wurtzite GaN (P63mc), Fe on Ga's site next to interstitial Li, charge +1, spin 5/2, about Cs symmetry, nucleus: Ga with 4 N at 1.94 to 1.95 Å, 3.19 Å from the atom with the most spin, mean of 2 alike, the lower in isotropic coupling's size of 2 such by DFT-HSE06 => nuclear quadrupole coupling constant (NQCC) of gallium-69 -4.99 MHz, asymmetry parameter η 0.41, spin-up minus spin-down electron count in the atom's Voronoi cell 0.009 electrons, atomic s spin population ρ_s (PAW sphere) 0.002 electrons, p contribution to the site's PAW-sphere spin magnetisation 0.005 electrons, d contribution to the site's PAW-sphere spin magnetisation 0.003 electrons